amorphous InGaZnO₄ (a-InGaZnO₄), Zn atom (bonded to 4 O; 3.71 Å from the defect) at an O vacancy (charge 0; the missing O was bonded to 1 In, 1 Ga and 1 Zn; nearest metals In at 1.4 Å, Ga at 1.6 Å, Zn at 2.3 Å, Zn at 2.8 Å and Zn at 3.0 Å) / LAK on r2SCAN geometries (remark: such values missed their lab check; a learned potential made the glass) / ⁶⁷Zn quadrupolar coupling constant C_Q 14.6 MHz